Compound, Space group, Case, measured, Functional, Remark, Result
trigonal ordered In₀.₅Ga₀.₅As, P3m1, "neutral Ga-on-In antisite, 36-site supercell, all Δμ = 0 relative to the elemental phases", -, r2SCAN meta-GGA, -, E_form -0.20 eV
trigonal Ti₂CN, P-3m1, -, -, DFT (PBEsol), -, average DOS within approximately ±0.4 eV of the Fermi level 0.281 states/eV per atom
SnGeS3Se, C2/m, "neutral Cu interstitial, 24-atom cell, from the pure elements", -, PBE+D3(BJ), doubtful: it includes the strain energy of another functional's geometry, E_form -0.36 eV
tetragonal SrTiO3, I4/mcm, -, "SrTiO3 (cubic perovskite, Pm-3m): refractive index 2.38 (at 633 nm, 298 K); SrTiO3 (perovskite, Pm-3m): electronic permittivity 5.2", DFT (PBE), -, "relative permittivity ε_r (electronic contribution, averaged over directions) 6.348; isotropically averaged refractive index n(λ → ∞) 2.519"